{"compound": "Ag2Cu", "space_group": "P-3m1, No. 164", "system": "Au on the Ag site (site 2 of 3), 1 in every 24 substituted", "method": "HSE", "substitution energy E_sub [eV]": -0.19}
{"compound": "AlBiMg2O6", "space_group": "R3, No. 146", "system": "Sn on the Al site, 1 in every 4 substituted", "method": "r²SCAN", "unit-cell parameter a [Å]": 5.213, "lattice constant c [Å]": 13.96, "average distance from the dopant site to its 6 nearest neighbors [Å]": 2.058, "change in cell volume per atom [%]": 3.394}
{"compound": "CdZn4Te5", "space_group": "I-4", "system": "(100) surface, 19.4 Å film", "method": "r²SCAN", "EA [eV]": 3.94}
{"compound": "C6Nb3Si2W", "space_group": "P3m1, No. 156", "system": "Al on the Si site (site 1 of 2), 1 in every 6 substituted", "method": "HSEsol", "electronic density of states near the Fermi level (within about 0.4 eV) [states/eV per atom]": 0.301}
{"compound": "Cd5Se3Te4Zn2", "space_group": "P1, No. 1", "system": "neutral Zn antisite on the Te site (site 3 of 4), 28-atom supercell", "method": "HSEsol", "calculated largest Eg near the Fermi energy [eV]": 0.720, "calculated electronic gap between occupied and empty levels [eV]": 0.720}
{"compound": "CdI4V", "space_group": "C2/m, No. 12", "system": "atomically thin sheet, number of layers: 1", "method": "DFT-LDA", "EA [eV]": 4.43}
{"compound": "BaC2F2O6Pb2", "space_group": "R-3m, No. 166", "system": "atomically thin sheet, number of layers: 2", "method": "HSE", "calculated electronic band gap [eV]": 4.93}
{"compound": "Hf3TiS2Se6", "space_group": "C2/m", "method": "r2SCAN+D3(BJ)", "unit-cell parameter a [Å]": 13.81, "cell length b [Å]": 3.673, "lattice constant c [Å]": 12.72}
{"compound": "AlB2FeMn", "space_group": "C2/m, No. 12", "method": "PBEsol+SOC", "electronic density of states near the Fermi level (within about 0.4 eV) [states/eV per atom]": 0.515, "maximum local spin moment [μB]": 1.026, "maximum magnitude of the site-projected orbital moment [μB]": 0.008}
{"compound": "chalcopyrite-type P2SiZn", "system": "Na on the Zn site, 1 in every 8 substituted", "method": "PET-OMat-S (machine-learned potential)", "substitution energy E_sub [eV]": 1.63}
{"compound": "Fe6Sn6Ti", "space_group": "P6/mmm, No. 191", "system": "neutral Sn vacancy (site 1 of 3), 39-atom cell, μi = μi(pure element)", "method": "GGA-PBEsol", "remark": "not the ground state", "E_f [eV]": 2.33}
{"compound": "Au3Zr", "space_group": "Pmmn, No. 59", "system": "(100) surface, slab thickness = 9.6 Å", "method": "GGA-PBEsol", "electronic density of states near the Fermi level (within about 0.2 eV) [states/eV per atom]": 0.646}